DFT results

Task: estimate the PBEsol result for monoclinic Ca2WSeO8 [P2/c, No. 13].
Answer: me* 1.08 m₀

Task: estimate the HSE12 result for monoclinic InSbS [Cm, No. 8].
Answer: me* 0.21 m₀

Task: estimate the LDA result for a two-dimensional crystal of rhombohedral SiP [R3m, No. 160] (1 monolayer).
Answer: me* 0.25 m₀

Q: What does r2SCAN+D3(BJ)-ATM+SOC give for trigonal LiCaGaF6 [P312, No. 149]?
A: The me* is 0.61 m₀.

Task: estimate the PBEsol+D3 result for orthorhombic ordered Mg0.25Zn0.5Hg0.25S0.25Te0.75 [Amm2, No. 38] (remark: doubtful: the gap is so narrow that the bands may be inverted).
Answer: me* 0.05 m₀

Q: What does PBEsol give for tetragonal Ra2GeO4 [I4/mmm, No. 139]?
A: The me* is 0.31 m₀.

Experimentally, CdTe (F-43m) has an electron mass of 0.11 m_e (density-of-states).
Q: What does r2SCAN give for CdTe?
A: The me* is 0.09 m₀.

Q: What does PBEsol give for rhombohedral CsK3Ta3BiO12 [R-3m, No. 166] (remark: doubtful)?
A: The me* is 0.26 m₀.